First-principles data

We ran r2SCAN+rVV10 on rhombohedral neodymium formate (R3m, no. 160) and found that its modulus of elasticity in shear is 34 GPa and its Young's modulus (Y) is 91 GPa.
When the v_O^0 defect in hexagonal GaYO3 (P63cm, no. 185) is calculated with HSE06, the neutral vacancy formation energy E_f for the highest-electronegativity element is 4.61 eV and the change in total cell magnetization due to one vacancy is 0.00 μB.
When orthorhombic MoInO4 (Cmmm, no. 65) is calculated with r2SCAN+U (remark: the magnetic order is undecided), the maximum magnetic moment on an individual atom is 0.56 μB, the μ_0M_s is 0.16 T and the energy of the lowest non-ferromagnetic order relative to the ferromagnetic state is 0.0 meV per magnetic atom.
When arsenopyrite-type RuSbS is calculated with r2SCAN+rVV10, the cell volume per atom is 18.3 Å3/atom.